DFT results

We ran DFT-PBEsol on Mn substituting for Ti in Ti2Pd5 in P-1 (1 in 8) and found that its density of states within about 0.4 eV of the Fermi level is 0.717 states/eV per atom, its spin polarisation near the Fermi level is -3.41 %, its net spin moment of the cell is 3.395 μB and its largest spin moment on one atom is 3.687 μB.

When a neutral missing silver atom (VAg) in SrLa₂Ag₂Al₇ in C2/m (simulation box of 36 atoms) is calculated with OFR2, the density of states within about 0.4 eV of the Fermi level is 0.464 states/eV per atom.

When Mg₂Y₃ in P4/mmm is calculated with MS0, the density of states within about 0.4 eV of the Fermi level is 1.120 states/eV per atom.

When a neutral missing aluminum atom (VAl) in ordered ZrPtGa₀.₅Al₀.₅ in P6̄m2 (simulation box of 36 atoms) is calculated with hybrid DFT (HSE06), the density of states within about 0.4 eV of the Fermi level is 0.546 states/eV per atom.

When a neutral missing tellurium atom (VTe) in In₅Bi₂Te in Fmm2 (simulation box of 32 atoms) is calculated with MS0, the density of states within about 0.4 eV of the Fermi level is 0.470 states/eV per atom.

We ran r2SCAN+D3(BJ) on sulfur-site phosphorus (P_{S}) (site 2 of 8) in TiMo₂VS₈ in P3m1 (substituted fraction x = 1/24) and found that its density of states within about 0.4 eV of the Fermi level is 0.223 states/eV per atom, its spin polarisation near the Fermi level is 2.82 %, its net spin moment of the cell is 3.783 μB and its largest spin moment on one atom is 0.987 μB.

When nickel-site platinum (PtNi) (site 1 of 2) in FePdNi₆ in P6̄m2 (substituted fraction x = 1/18) is calculated with HISS, the density of states within about 0.4 eV of the Fermi level is 0.218 states/eV per atom, the spin polarisation near the Fermi level is -14.13 %, the net spin moment of the cell is 26.31 μB and the largest spin moment on one atom is 3.412 μB.

We ran v2-sregTM on arsenic-site selenium (SeAs) (site 3 of 5) in ordered MoP₀.₇₅As₁.₂₅ in Cm (substituted fraction x = 1/15) and found that its density of states within about 0.4 eV of the Fermi level is 0.377 states/eV per atom.